Calculations on the Si-terminated fluorite NiSi2(111) / 4 atomic planes of bcc Ta(110) / Si-terminated fluorite NiSi2(111) junction (bottom/middle/top, surface cell ratio 5:8:5, ε_max = 1.2%, in-plane rotation of close-packed rows between adjacent crystals 25° (lower interface), 25° (upper interface), leads co-oriented) with r²SCAN (remark: an idealized interface) yield a net charge per unit area of the bottom NiSi2 from Bader analysis of -4.1 e/nm², a net Bader charge per unit area of the Ta of 8.2 e/nm² and a Q_Bader/A of the upper NiSi2 of -4.1 e/nm².

With r²SCAN, we obtain for the Si-terminated fluorite NiSi2(111) / 7 atomic planes of Ta-terminated rock-salt TaN(111) / Si-terminated fluorite NiSi2(111) junction (listed from the bottom up, matched at 3:4:3 surface cells, strained by up to 3%, each crystal's close-packed rows turned from the last one's by 30° then 30°, the two leads aligned) (remark: an idealized interface) a net charge per unit area of the bottom NiSi2 from Bader analysis of -3.9 e/nm², a net sheet charge density of the TaN (Bader partitioning) of 7.9 e/nm² and a Q_Bader/A of the upper NiSi2 of -3.9 e/nm².